Computed values

## SnCa₁₅C₁₆N₃₂ [R3m]
a learned potential, harmonic, on a structure that the potential relaxed and DFT didn't results
lowest zone-center optical phonon frequency (MLIP, imaginary shown as negative): 43 cm-1
highest zone-centre mode wavenumber from an ML force field neglecting LO/TO splitting: 2115 cm-1
phonon ω_min over cell-doubling q (ML potential, < 0 if imaginary): 28 cm-1
MLIP minimum phonon frequency ω_min (negative if imaginary, otherwise 0): 0 cm-1
maximum phonon frequency (machine-learning potential): 2252 cm-1
average vibrational frequency calculated with a machine-learned force field: 547 cm-1

## AlBe₂HgCuTe₅ [C222]
r2SCAN results
mean atomic volume: 26.8 A^3/atom

## SrLa3Al4O12 [Im-3m], (310) surface
r2SCAN results
surface energy per unit area: 1.39 J m-2

## Pd₁₆Sc₆Ge₇(110) surface [Fm3̄m]
r2SCAN results
surface energy per unit area: 1.34 J m-2

## GaMoGe [P6₁22]
r2SCAN results
net spin moment: 0.00 Bohr magnetons per atom

## InSiS₃(0001) surface [P3̄1m]
r2SCAN+rVV10 results
semilocal EA: 4.84 eV
semilocal ionisation potential IP = E_vac − E_V: 6.38 eV

## Ni₂Sb(0001) surface [P3̄m1], non-spin-polarized
r2SCAN results
surface energy per unit area: 0.14 J m-2

## ReBi₄AgO₁₀(011) surface [P1̄]
r2SCAN results
ionization energy: 5.02 eV